Calculated properties

[r2SCAN] Ag2CS3 [P21/m]: formation energy per atom = 0.07 eV per atom
[HSE06] WIr2In [P4/mmm, no. 123]: formation energy per atom = -0.28 eV per atom
[PBEsol+D3(BJ)] InGaAlP3 [Pmm2] (remark: doubtful: it includes the strain energy of another functional's geometry): formation energy per atom = -0.32 eV per atom
[vdW-DF] SrMg2Si2 [I4/mmm, no. 139]: formation energy per atom = -0.40 eV per atom
[HSE06] LuTaSe4 [P2/c, no. 13]: formation energy per atom = -1.20 eV per atom
[r2SCAN] Pd6Au2CdAg3 [I4mm]: formation energy per atom = -0.15 eV per atom
[LDA] HfPt2SSe5 [P3m1, no. 156] (remark: doubtful: it includes the strain energy of another functional's geometry): formation energy per atom = -0.71 eV per atom
[HSE06] ordered PdSi0.75Ge0.25 [Pm, no. 6]: formation energy per atom = -0.62 eV per atom
[PBEsol] NiCu2In [P4/mmm, no. 123]: formation energy per atom = -0.03 eV per atom
[PBEsol] LaNiSn [P4/nmm, no. 129]: formation energy per atom = -0.44 eV per atom
[vdW-DF2] Li2Zn2AsP [Cm, no. 8]: formation energy per atom = -0.53 eV per atom
[PET-MAD-S 1.6 (machine-learned potential)] Zr2V2C3Si [Imm2]: formation energy per atom = -0.34 eV per atom